Simulation summary

compound & symmetry & method & remark & net magnetic moment μ [μB/atom] \\
\hline
SnTe$_{4}$ & R$\bar{3}$m, no. 166 & rev-vdW-DF2 & - & 0.00 \\
Ga3SeS2 & C2/m & HSE06+D3 & - & 0.00 \\
In$_{4}$Ga$_{3}$N$_{7}$ & P3$_{1}$, no. 144 & r2SCAN & - & 0.00 \\
Sc$_{5}$B$_{4}$N$_{3}$ & P$\bar{3}$m1, no. 164 & r2SCAN & - & 0.00 \\
RbAgCdTe$_{2}$ & I$\bar{4}$m2, no. 119 & HSE06+D3 & - & 0.00 \\
HfNbO3N & P21, monoclinic & r2SCAN & - & 0.00 \\
AgZn$_{2}$BO$_{4}$ & I$\bar{4}$2m, no. 121 & HSE06 & - & 0.00 \\
Be$_{2}$Ga$_{6}$Sn$_{3}$B$_{2}$O$_{20}$ & P$\bar{1}$, no. 2 & HSE06 & - & 0.00 \\
InAl$_{2}$F$_{7}$ & Pmc2$_{1}$, no. 26 & r2SCAN & - & 0.00 \\
Zn$_{3}$Ni$_{13}$O$_{16}$ & Im$\bar{3}$m, no. 229 & r2SCAN+U & - & 0.00 \\
CrGeRuO6 & P42nm & r2SCAN+U & - & 0.00 \\
Li$_{2}$BeGeS$_{4}$ & C222$_{1}$, no. 20 & r2SCAN & - & 0.00 \\
PaMnCSb & P4/nmm, no. 129 & r2SCAN & - & 0.00 \\
Na3Mo4O12 & Im-3 & r2SCAN & - & 0.00 \\
Na$_{3}$Te$_{2}$Br & R$\bar{3}$c, no. 167 & r2SCAN+rVV10 & - & 0.00 \\
Hg$_{2}$Sb$_{2}$O$_{7}$ & C2/c, no. 15 & r2SCAN & - & 0.00 \\
Na$_{6}$Cu$_{3}$Ti$_{2}$SnO$_{12}$ & C2/m, no. 12 & r2SCANh & the magnetic order is undecided & 0.00 \\
KTaWO6 & P3 & r2SCANh & - & 0.00 \\
La2FeMoO6 & P21/c, monoclinic & r2SCAN+U & - & 0.20 \\
delafossite CuGaO2 & R-3m & r2SCAN+D4 & - & 0.00 \\
Zn$_{2}$PdO$_{3}$ & P4$_{2}$/mmc, no. 131 & r2SCAN & - & 0.00 \\
ZnGe$_{2}$F$_{6}$ & P$\bar{3}$, no. 147 & r2SCAN & - & 0.00 \\
TbNiSi$_{2}$ & Cmcm, no. 63 & r2SCAN & 4f moments left out & 0.00 \\
KCaCrO4F & P21/c & r2SCAN & - & 0.00 \\
Gd$_{2}$CdO$_{4}$ & Fd$\bar{3}$m, no. 227 & r2SCAN & - & 0.00 \\
TiTa$_{3}$C$_{2}$ & Pm, no. 6 & r2SCAN & - & 0.00 \\
MnGa4As4Se & R3m & HSE06 & - & 0.00 \\
InN & - & r2SCAN & - & 0.00 \\
MgPd$_{5}$S & P4/mmm, no. 123 & r2SCAN & - & 0.00 \\
CsYb$_{2}$I$_{5}$ & Cmcm, no. 63 & HSE06 & - & 0.00 \\
Ir$_{3}$Ge$_{2}$Te & P2$_{1}$/c, no. 14 & r2SCAN+rVV10 & - & 0.00 \\
Os$_{3}$Al$_{3}$Ge$_{2}$ & P4/mmm, no. 123 & r2SCAN & the magnetic order is undecided & 0.00 \\